Simulation summary

Within rev-vdW-DF2, trigonal AlInSi2O6 (P312) is found to have an enthalpy of formation of -2.01 eV/atom. Within DFT (r2SCAN), ScCr2AlO6 (R3) (-0.8% uniaxial strain along [0001]) is found to have a cell volume per atom of 9.8 Å3/atom. Within HSE06+BSE, AuC2N3 (Cmcm) is found to have a n at 589 nm including e–h interaction of 2.551. triclinic Li4Ga2Al2Se3S5 (P1) was studied in DFT (PBEsol), where its enthalpy of formation equals -1.08 eV/atom. Li7Pt2 (P-31m) was studied in BEEF-vdW, where its enthalpy of formation equals -0.30 eV/atom. Within BLYP, orthorhombic Cs2Na2NiPdSe4 (Pmm2) (remark: doubtful: it includes the strain energy of another functional's geometry) is found to have an enthalpy of formation of -0.82 eV/atom. Within BLYP, Ga3N2P (R3) (remark: doubtful: it includes the strain energy of another functional's geometry) is found to have an enthalpy of formation of -0.16 eV/atom. Heusler TiFe2Ge was studied in DFT (PBEsol), where its arithmetic mean of the Voigt and Reuss shear moduli equals 137.5 GPa, its polycrystalline Young's modulus (Hill) equals 345.5 GPa, its single-crystal elastic constant C11 equals 416.5 GPa, its single-crystal elastic constant C12 equals 146.1 GPa, its single-crystal elastic constant C44 equals 139.1 GPa and its Poisson's ratio from the Hill-averaged bulk and shear moduli equals 0.256. Within DFT (PBEsol), tetragonal SmMn2Sn2 (I4/mmm) (remark: not the ground state) is found to have an average DOS within approximately ±0.2 eV of the Fermi level of 2.931 states/eV per atom, a spin polarization P close to the Fermi level of 60.10 % and a largest on-site spin moment of 5.610 μB. tetragonal MoZn (I4/mmm) ((100) in-plane biaxial strain of +1%) was studied in DFT (r2SCAN), where its average DOS within approximately ±0.2 eV of the Fermi level equals 0.340 states/eV per atom, its energy difference ΔE with respect to the unstrained lattice equals 2.882 meV atom⁻¹ and its mean in-plane normal stress in the tension-positive convention equals 3.071 GPa. Within DFT (PBEsol), SnZn5SeTe5 (Cm) is found to have a cell volume per atom of 27.8 Å3/atom. Within DFT (PBEsol), Al4Ir3RhCo2 (Amm2) is found to have an average DOS within approximately ±0.2 eV of the Fermi level of 0.740 states/eV per atom. Within rVV10, Mn2GeCl6 (C2/m) is found to have a lowest ω_opt(Γ) (< 0 if imaginary) of 43.45 1/cm. orthorhombic Mn2BiSb3 (Fmm2) was studied in DFT (r2SCAN), where its magnetic moment per atom equals 1.17 μB/atom. rhombohedral Cu3NbSe3Te (R3m) was studied in DFT (PBEsol), where its enthalpy of formation equals -0.43 eV/atom. Within DFT (r2SCAN), orthorhombic Hf2NbTl (Cmcm) is found to have a cell volume per atom of 20.8 Å3/atom.